Calculated properties

TPSS predicts that monoclinic CrAlTi3N5 (Cm, no. 8) (remark: doubtful: it includes the strain energy of another functional's geometry) has a mixing energy relative to Ti3Cr2N5 and Ti3Al2N5 in the C2/m structure of -2.644 meV/atom.